DFT results

| crystal | case | method | remark | log10(θ) at adsorption-desorption equilibrium for the intact molecule, 250 °C, reactions ignored |
|---|---|---|---|---|
| W (110), bare | Mo(CO)6 adsorbed on a full inhibitor layer of iodoethane (bound by EtI → C2H4* + I* + ½ H2; 2.7 per nm²), less one molecule per cell,, 10 Pa gas pressure, 1.48 nm² cell | transition-state theory on rev-vdW-DF2//r2SCAN+rVV10 | not checked against measurements; the reference layer relaxed to a lower form; with estimated vibrations | -10.4 |